| Compound | Symmetry | Case | Method | Remark | Result |
|---|---|---|---|---|---|
| B3N2P | P3m1 | - | PBEsol | - | heat of formation -0.58 eV atom⁻¹ |
| Sn3Ge6Se4S2Te3 | Cm | - | PET-OMAD-S (machine-learned potential) | - | polycrystalline transverse sound velocity 1.903 km/s; Debye temperature derived from elastic moduli 217.8 K |
| Ni2B | I4/mcm | (101) surface, 8.0 Å film | PBEsol | - | mean nearest-neighbour (NN) spacing 2.036 Å; film thickness t from the outermost nuclear positions 6.744 Å; closest atom–atom distance 1.992 Å |
| TaNb2C3 | I4/mmm | (001) surface, 20.2 Å slab | LDA | - | near-Fermi-level density of states (DOS, window half-width ≈ 0.2 eV) 0.325 states/eV per atom |
| NbWS4 | P-6m2 | Sc_Nb center, 25% Sc substitution | PBE+D3(BJ) | doubtful: the average over energy may be far from the value at the Fermi level itself, and can even change the other way | near-Fermi-level density of states (DOS, window half-width ≈ 0.4 eV) 0.275 states/eV per atom |
| CoNiCu | Imm2 | (010) surface, 5.4 Å slab | PBEsol | doubtful: it includes the strain energy of another functional's geometry | E_surf 2.85 J/m² |
| BN | P-6m2 | 2D form, 3-layer | HSE06 | - | ionization energy 6.59 eV |
| TaSiC2 | P6_3mc | N_C center (next to 3 Si and 1 Ta), 1 out of 16 | RPBE | doubtful: it includes the strain energy of another functional's geometry | substitution energy E_sub -0.44 eV |